Simulation summary

Crystal & System & Functional & Remark & Result \\
\hline
the gas-phase reaction SnMe3Cl → SnMe2Cl + Me & - & a collision-limit estimate on ωB97M-V//PBE0-D3(BJ) & not checked against measurements & upper-bound log10 k(p→∞) at 200 °C, with k in s⁻¹ -13.4; upper-bound log10 k(p→∞) at 300 °C, with k in s⁻¹ -7.8; upper-bound log10 k(p→∞) at 400 °C, with k in s⁻¹ -3.9 \\
gas-phase reaction TeH(NCO) → TeH + NCO & - & a collision-limit estimate on ωB97M-V//PBE0-D3(BJ) & not checked against measurements; spin-orbit coupling is treated only roughly & upper-bound log10 k(p→∞) at 200 °C, with k in s⁻¹ -8.8; upper-bound log10 k(p→∞) at 300 °C, with k in s⁻¹ -4.3; upper-bound log10 k(p→∞) at 400 °C, with k in s⁻¹ -1.2 \\
gas-phase reaction WOF4(AsH3) → WOF4 + AsH3 & - & a collision-limit estimate on PBE0-D3(BJ) & not checked against measurements & upper-bound log10 k(p→∞) at 200 °C, with k in s⁻¹ 12.3; upper-bound log10 k(p→∞) at 300 °C, with k in s⁻¹ 12.9 \\
gas-phase reaction Al(OEt)3 → Al(OEt)2 + OEt & - & a collision-limit estimate on ωB97M(2)//PBE0-D3(BJ) & not checked against measurements & upper-bound log10 k(p→∞) at 200 °C, with k in s⁻¹ -31.6; upper-bound log10 k(p→∞) at 300 °C, with k in s⁻¹ -22.4; upper-bound log10 k(p→∞) at 400 °C, with k in s⁻¹ -15.9 \\
gas-phase reaction AlBr3(OMe2) → AlBr3 + Me2O & - & a collision-limit estimate on r²SCAN-D4//PBE0-D3(BJ) & not checked against measurements & upper-bound log10 k(p→∞) at 200 °C, with k in s⁻¹ 4.2; upper-bound log10 k(p→∞) at 300 °C, with k in s⁻¹ 6.6; upper-bound log10 k(p→∞) at 400 °C, with k in s⁻¹ 8.3 \\
gas-phase reaction GeCl3(SH) → GeCl3 + SH & - & a collision-limit estimate on ωB97M-V//PBE0-D3(BJ) & not checked against measurements & upper-bound log10 k(p→∞) at 200 °C, with k in s⁻¹ -15.7; upper-bound log10 k(p→∞) at 300 °C, with k in s⁻¹ -9.9; upper-bound log10 k(p→∞) at 400 °C, with k in s⁻¹ -5.8 \\
the gas-phase reaction TaCl4(StBu) → TaCl4 + StBu & - & a collision-limit estimate on ωB97M(2)//PBE0-D3(BJ) & not checked against measurements & upper-bound log10 k(p→∞) at 200 °C, with k in s⁻¹ -9.9; upper-bound log10 k(p→∞) at 300 °C, with k in s⁻¹ -4.7; upper-bound log10 k(p→∞) at 400 °C, with k in s⁻¹ -1.1 \\
gas-phase reaction [Mg(vinyl)2]2 → 2 Mg(vinyl)2 & - & a collision-limit estimate on ωB97M-V//PBE0-D3(BJ) & not checked against measurements & upper-bound log10 k(p→∞) at 200 °C, with k in s⁻¹ 4.6; upper-bound log10 k(p→∞) at 300 °C, with k in s⁻¹ 7.2; upper-bound log10 k(p→∞) at 400 °C, with k in s⁻¹ 9.1 \\
gas-phase reaction W(PF3)6 → W(PF3)5 + PF3 & - & a collision-limit estimate on ωB97M-V//PBE0-D3(BJ) & not checked against measurements & upper-bound log10 k(p→∞) at 200 °C, with k in s⁻¹ -2.2; upper-bound log10 k(p→∞) at 300 °C, with k in s⁻¹ 1.8; upper-bound log10 k(p→∞) at 400 °C, with k in s⁻¹ 4.7 \\
gas-phase reaction TaF5(NHMe2) → TaF5 + HNMe2 & - & a collision-limit estimate on CCSD(T)//PBE0-D3(BJ) & not checked against measurements & upper-bound log10 k(p→∞) at 200 °C, with k in s⁻¹ 1.6; upper-bound log10 k(p→∞) at 300 °C, with k in s⁻¹ 4.5; upper-bound log10 k(p→∞) at 400 °C, with k in s⁻¹ 6.5 \\
gas-phase reaction GeHI3 → GeHI2 + I & - & a collision-limit estimate on ωB97M(2)//PBE0-D3(BJ) & not checked against measurements & upper-bound log10 k(p→∞) at 200 °C, with k in s⁻¹ -10.1; upper-bound log10 k(p→∞) at 300 °C, with k in s⁻¹ -5.3; upper-bound log10 k(p→∞) at 400 °C, with k in s⁻¹ -1.9 \\
the gas-phase reaction CoCp(CO)(py) → CoCp(CO) + pyridine & py: pyridine & a collision-limit estimate on ωB97M(2)//PBE0-D3(BJ) & not checked against measurements; a ground state's spin is unsure & upper-bound log10 k(p→∞) at 200 °C, with k in s⁻¹ 10.7; upper-bound log10 k(p→∞) at 300 °C, with k in s⁻¹ 11.9; upper-bound log10 k(p→∞) at 400 °C, with k in s⁻¹ 12.8 \\
gas-phase reaction Ti(SiMe3)Cl3 → TiCl3 + SiMe3 & - & a collision-limit estimate on r²SCAN-D4//PBE0-D3(BJ) & not checked against measurements & upper-bound log10 k(p→∞) at 200 °C, with k in s⁻¹ -1.0; upper-bound log10 k(p→∞) at 300 °C, with k in s⁻¹ 2.5; upper-bound log10 k(p→∞) at 400 °C, with k in s⁻¹ 5.0 \\
the gas-phase reaction Pt(Me-amd)2 → Pt(Me-amd) + Me-amd & Me-amd: N,N'-dimethylacetamidinato & a collision-limit estimate on ωB97M-V//PBE0-D3(BJ) & not checked against measurements; unsure, as CCSD(T) disagrees & upper-bound log10 k(p→∞) at 200 °C, with k in s⁻¹ -28.0; upper-bound log10 k(p→∞) at 300 °C, with k in s⁻¹ -19.3; upper-bound log10 k(p→∞) at 400 °C, with k in s⁻¹ -13.2 \\
gas-phase reaction B(iBu)3 → B(iBu)2 + iBu & - & a collision-limit estimate on ωB97M(2)//PBE0-D3(BJ) & not checked against measurements & upper-bound log10 k(p→∞) at 200 °C, with k in s⁻¹ -25.0; upper-bound log10 k(p→∞) at 300 °C, with k in s⁻¹ -16.8; upper-bound log10 k(p→∞) at 400 °C, with k in s⁻¹ -11.1 \\
gas-phase reaction CoCp(CO)(NMe3) → CoCp(CO) + NMe3 & - & a collision-limit estimate on ωB97M(2)//PBE0-D3(BJ) & not checked against measurements; a ground state's spin is unsure & upper-bound log10 k(p→∞) at 200 °C, with k in s⁻¹ 10.8; upper-bound log10 k(p→∞) at 300 °C, with k in s⁻¹ 12.0; upper-bound log10 k(p→∞) at 400 °C, with k in s⁻¹ 12.9 \\
gas-phase reaction Se(NHtBu)2 → Se(NHtBu) + NHtBu & - & a collision-limit estimate on PBE0-D3(BJ) & not checked against measurements & upper-bound log10 k(p→∞) at 200 °C, with k in s⁻¹ -0.9; upper-bound log10 k(p→∞) at 300 °C, with k in s⁻¹ 3.0; upper-bound log10 k(p→∞) at 400 °C, with k in s⁻¹ 5.7 \\
gas-phase reaction MoO2F2 → MoO2F + F & - & a collision-limit estimate on CCSD(T)//PBE0-D3(BJ) & not checked against measurements & upper-bound log10 k(p→∞) at 200 °C, with k in s⁻¹ -41.4; upper-bound log10 k(p→∞) at 300 °C, with k in s⁻¹ -31.1; upper-bound log10 k(p→∞) at 400 °C, with k in s⁻¹ -23.9 \\
the gas-phase reaction BH3(thf) → BH3 + THF & thf: tetrahydrofuran & a collision-limit estimate on PBE0-D3(BJ) & not checked against measurements & upper-bound log10 k(p→∞) at 200 °C, with k in s⁻¹ 7.6; upper-bound log10 k(p→∞) at 300 °C, with k in s⁻¹ 9.3; upper-bound log10 k(p→∞) at 400 °C, with k in s⁻¹ 10.6 \\
gas-phase reaction Cu(guan) → Cu + guan & guan: N,N'-diisopropyl-2-dimethylamidoguanidinato & a collision-limit estimate on ωB97M(2)//PBE0-D3(BJ) & not checked against measurements & upper-bound log10 k(p→∞) at 200 °C, with k in s⁻¹ -13.7; upper-bound log10 k(p→∞) at 300 °C, with k in s⁻¹ -8.4; upper-bound log10 k(p→∞) at 400 °C, with k in s⁻¹ -4.6 \\
gas-phase reaction PCl2(NH2) → PCl2 + NH2 & - & a collision-limit estimate on PBE0-D3(BJ) & not checked against measurements & upper-bound log10 k(p→∞) at 200 °C, with k in s⁻¹ -18.2; upper-bound log10 k(p→∞) at 300 °C, with k in s⁻¹ -11.9; upper-bound log10 k(p→∞) at 400 °C, with k in s⁻¹ -7.5 \\
the gas-phase reaction ZrCl → Zr + Cl & - & a collision-limit estimate on PBE0-D3(BJ) & not checked against measurements; spin-orbit coupling is treated only roughly; a ground state's spin is unsure & upper-bound log10 k(p→∞) at 200 °C, with k in s⁻¹ -39.2; upper-bound log10 k(p→∞) at 300 °C, with k in s⁻¹ -29.8; upper-bound log10 k(p→∞) at 400 °C, with k in s⁻¹ -23.2 \\
gas-phase reaction SiMe3Br → SiMe3 + Br & - & a collision-limit estimate on PBE0-D3(BJ) & not checked against measurements & upper-bound log10 k(p→∞) at 200 °C, with k in s⁻¹ -28.4; upper-bound log10 k(p→∞) at 300 °C, with k in s⁻¹ -20.5; upper-bound log10 k(p→∞) at 400 °C, with k in s⁻¹ -15.0 \\
gas-phase reaction Hf(NCO)4 → Hf(NCO)3 + NCO & - & a collision-limit estimate on PBE0-D3(BJ) & not checked against measurements & upper-bound log10 k(p→∞) at 200 °C, with k in s⁻¹ -38.2; upper-bound log10 k(p→∞) at 300 °C, with k in s⁻¹ -28.1; upper-bound log10 k(p→∞) at 400 °C, with k in s⁻¹ -21.0 \\